First-principles data

At the r2SCAN level, KNaCu2Se2 (space group P-3m1) shows a nearest neighbours (Cu–Se) of 2.38 Å, a nearest neighbours (Na–Cu) of 3.11 Å and a nearest neighbours (K–Se) of 3.39 Å. According to r2SCAN, tetragonal Ba4Mg3In (space group P4/mmm, No. 123) has a nearest neighbours (Ba–In) of 3.68 Å and a nearest neighbours (Ba–Mg) of 3.77 Å. According to r2SCAN+rVV10, La6Ge3TeSe2 (space group C2/m) has a nearest neighbours (La–Ge) of 3.03 Å, a nearest neighbours (La–Se) of 3.16 Å and a nearest neighbours (La–Te) of 3.24 Å. According to r2SCAN, hexagonal Ba7Pt3 (space group P6_3mc, No. 186) has a nearest neighbours (Ba–Pt) of 3.11 Å. According to r2SCAN, La5Ru2Ag (space group I4/mcm) has a nearest neighbours (La–Ru) of 2.86 Å and a nearest neighbours (La–Ag) of 3.44 Å. At the r2SCAN level, cubic Sc2RuAu (space group Fm-3m, No. 225) shows a nearest neighbours (Sc–Au) of 2.84 Å and a nearest neighbours (Sc–Ru) of 2.84 Å. According to r2SCAN+rVV10, rhombohedral Y8Pt3PTe4 (space group R-3m, No. 166) has a nearest neighbours (Y–Pt) of 2.83 Å, a nearest neighbours (Y–P) of 2.85 Å and a nearest neighbours (Y–Te) of 3.14 Å. According to r2SCAN+U, triclinic K2GaNp3O12 (space group P-1, No. 2) has a nearest neighbours (Np–O) of 1.91 Å, a nearest neighbours (Ga–O) of 1.94 Å and a nearest neighbours (K–O) of 2.78 Å. At the r2SCAN+rVV10 level, orthorhombic Ge2AsTe3 (space group Immm, No. 71) shows a nearest neighbours (As–Te) of 2.94 Å and a nearest neighbours (Ge–Te) of 2.94 Å. According to r2SCAN, rhombohedral Ba8Au3Si43 (space group R32, No. 155) has a nearest neighbours (Si–Si) of 2.32 Å, a nearest neighbours (Au–Si) of 2.45 Å and a nearest neighbours (Ba–Si) of 3.30 Å. According to r2SCAN+rVV10, monoclinic KInAs (space group C2/m, No. 12) has a nearest neighbours (In–As) of 2.72 Å and a nearest neighbours (K–As) of 3.28 Å. According to r2SCAN, orthorhombic SrAc2H8 (space group Immm, No. 71) has a nearest neighbours (H–H) of 2.42 Å, a nearest neighbours (Sr–H) of 2.44 Å and a nearest neighbours (Ac–H) of 2.50 Å. At the r2SCAN level, Na2CdZrS4 (space group P2/m) shows a nearest neighbours (Zr–S) of 2.58 Å, a nearest neighbours (Cd–S) of 2.66 Å and a nearest neighbours (Na–S) of 2.79 Å. At the r2SCAN level, V4MnRu5 (space group P4/mmm) shows a nearest neighbours (V–Ru) of 2.51 Å and a nearest neighbours (Mn–Ru) of 2.67 Å. According to r2SCAN, tetragonal Ni12GaSb3 (space group P4/mmm, No. 123) has a nearest neighbours (Ni–Ga) of 2.50 Å, a nearest neighbours (Ni–Ni) of 2.50 Å and a nearest neighbours (Ni–Sb) of 2.58 Å. At the r2SCAN level, tetragonal YScP (space group I4/mmm, No. 139) shows a nearest neighbours (Sc–P) of 2.82 Å and a nearest neighbours (Y–P) of 2.97 Å. At the r2SCAN level, hexagonal VCo4Pt (space group P6/mmm, No. 191) shows a nearest neighbours (Co–Co) of 2.35 Å and a nearest neighbours (V–Pt) of 2.53 Å. According to r2SCAN, monoclinic Zn4O(PO4)2 (space group P2_1, No. 4) has a nearest neighbours (P–O) of 1.51 Å and a nearest neighbours (Zn–O) of 1.87 Å. According to r2SCAN, tetragonal VNi15Cu4 (space group P4/mmm, No. 123) has a nearest neighbours (Ni–Ni) of 2.46 Å, a nearest neighbours (V–Ni) of 2.46 Å and a nearest neighbours (Ni–Cu) of 2.47 Å. According to r2SCAN, cubic La4Rh7P6 (space group Im-3m, No. 229) has a nearest neighbours (Rh–P) of 2.52 Å and a nearest neighbours (La–Rh) of 2.99 Å. At the r2SCAN level, cubic Cu4ZnSn (space group F-43m, No. 216) shows a nearest neighbours (Cu–Cu) of 2.43 Å, a nearest neighbours (Cu–Zn) of 2.86 Å and a nearest neighbours (Cu–Sn) of 2.87 Å. According to r2SCAN, hexagonal La3CoAl3Ge2 (space group P-62m, No. 189) has a nearest neighbours (Co–Al) of 2.70 Å, a nearest neighbours (La–Co) of 2.91 Å and a nearest neighbours (Al–Ge) of 2.93 Å. At the r2SCAN+U level, Na2FeAlO4 (space group P2/m) shows a nearest neighbours (Al–O) of 1.94 Å, a nearest neighbours (Fe–O) of 2.03 Å and a nearest neighbours (Na–O) of 2.31 Å. At the r2SCAN level, tetragonal ScAgBi2 (space group P4/mmm, No. 123) shows a nearest neighbours (Ag–Bi) of 3.18 Å and a nearest neighbours (Sc–Bi) of 3.18 Å. At the r2SCAN level, WPd4 (space group I4/m) shows a nearest neighbours (Pd–Pd) of 2.71 Å and a nearest neighbours (W–Pd) of 2.72 Å. According to r2SCAN, tetragonal Y3ZrCu4 (space group P4/mmm, No. 123) has a nearest neighbours (Zr–Cu) of 2.79 Å and a nearest neighbours (Y–Cu) of 2.96 Å. According to r2SCAN, monoclinic Ca4RuGa (space group C2/c, No. 15) has a nearest neighbours (Ru–Ru) of 2.68 Å, a nearest neighbours (Ca–Ru) of 2.97 Å and a nearest neighbours (Ca–Ga) of 3.17 Å. According to r2SCAN, AgBePO4 (space group I-4) has a nearest neighbours (P–O) of 1.54 Å, a nearest neighbours (Be–O) of 1.64 Å and a nearest neighbours (Ag–O) of 2.40 Å. According to r2SCAN, monoclinic Cm(HF)(BF4)2F (space group P2_1/m, No. 11) has a nearest neighbours (H–F) of 0.96 Å, a nearest neighbours (B–F) of 1.36 Å and a nearest neighbours (Cm–F) of 2.24 Å. At the r2SCAN level, K2UO2F4 (space group C2/m) shows a nearest neighbours (U–O) of 1.81 Å, a nearest neighbours (U–F) of 2.20 Å and a nearest neighbours (K–F) of 2.74 Å. According to r2SCAN, tetragonal CaAgAu2 (space group P4/mmm, No. 123) has a nearest neighbours (Au–Au) of 2.86 Å, a nearest neighbours (Ag–Au) of 2.91 Å and a nearest neighbours (Ca–Au) of 3.07 Å. According to r2SCAN, tetragonal SrAgSn3 (space group I4mm, No. 107) has a nearest neighbours (Ag–Sn) of 2.69 Å and a nearest neighbours (Sr–Sn) of 3.70 Å.